Calculated properties

Q: What does MACE-MPA-0 (machine-learned potential) give for Ge4Sb2Te5Se (Pm, #6) (remark: doubtful: it includes the strain energy of another functional's geometry)?
A: The ΔH_mix relative to Ge2SbSe3 (P21/m) and Ge2SbTe3 (P21/m) is -0.984 meV/atom.

Task: estimate the HSE result for Ge2SbTe2Se (Pm, #6) (remark: doubtful: it includes the strain energy of another functional's geometry).
Answer: ΔH_mix relative to Ge2SbSe3 (P21/m) and Ge2SbTe3 (P21/m) 6.205 meV/atom